DFT results

* ZrIr2Si, (001) film, about 10 Å thick (on the ordered crystal's own axes), with Co for the outermost Ir: HSE06 magnetization M 0.22 μ_B/atom
* Mo4Pd3Pt5 (C2): r2SCAN theoretical bandgap energy 0.00 eV
* BeCsCl3 (C2/m): r²SCAN+D3(BJ) theoretical Eg (direct) 6.549 eV
* RuNbZrC (11-20) surface (P-6m2), 7.8-Å-thick slab: HSE12s work function Φ 3.50 eV
* V3S4 (P63/m), W atom occupying a vanadium lattice site, sublattice concentration 1/12: PET-MAD-S 1.6 (machine-learned potential) substitution energy E_sub 1.32 eV
* Pd5NbSi (Cmmm): PET-OMAD-S (machine-learned potential) cell volume per atom 15.0 Å3/atom
* 2H-WTe2, Ca atom occupying a W lattice site, sublattice concentration 1/8: r²SCAN+rVV10 cell length a 3.589 Å, c-axis lattice parameter 14.31 Å, average distance from the dopant site to its 6 nearest neighbors 2.934 Å, relative change in volume per atom 3.651 %
* Hf5Sb3 (Fmmm), neutral Sb on the Hf site (4-fold site), Hf-rich limit, 32-atom supercell: MACE-MPA-0 (machine-learned potential) formation enthalpy 3.83 eV